Computed values

PBEsol predicts that Ba₃SrCa₂S₆ (#8) has a mean electronic relative permittivity of 5.127 and a long-wavelength refractive index (mean over directions) of 2.264.
HSE06 predicts that MgRhCuSn (#216) has an energy of formation of -0.46 eV/atom.
HSE06 gives Dy₂CuAu (#225) (+3% shear strain between [110] and [001]) a net moment of 2.58 μB/atom.
TASK predicts that ordered Ge₀.₂₅Si₀.₇₅C (#115) (+1.5% uniaxial strain along [001]) has a calculated band gap of 1.91 eV.
r2SCAN+D3(BJ) predicts that AgCuAl2S4 (I-42m) has a mean electron mass of 0.25 m_e.
PBEsol gives PtCoO₂ delafossite (+2.25% shear strain between [0001] and [11-20]) a density of states within about 0.2 eV of the Fermi level of 0.178 states/eV per atom, a mean Fermi velocity of 6.233 10⁵ m/s, a Drude plasma energy (mean over directions) of 4.583 eV, a resistivity times mean free path, ρλ (mean over directions) of 21.41 10⁻¹⁶ Ω m², an energy relative to the unstrained cell of 1.349 meV/atom and a shear stress of 1.903 GPa.
SevenNet-l3i5+D3(BJ) (machine-learned potential) gives In₂Ga₄PSb₅ (#156) (remark: without LO-TO splitting) a top optical phonon of 339 cm-1.
LDA gives YTi₃Al₈ (#160) a density of states within about 0.4 eV of the Fermi level of 0.514 states/eV per atom.
r2SCAN gives Al₃PSb₂ (#156) (at 1.5 GPa) a volume of 25.8 Å³/atom.
r2SCAN predicts that Sc₅Co₄Cu (#123) has a volume of 15.3 Å³/atom.
PBEsol gives Zr₈AgAuIn₂ (#12) (+1% biaxial strain in the (001) plane) (remark: doubtful) an energy relative to the unstrained cell of 1.934 meV/atom.
r2SCAN gives ZnMoN2 (P63mc) (+2% biaxial strain in the (10-10) plane) a volume of 10.8 Å³/atom.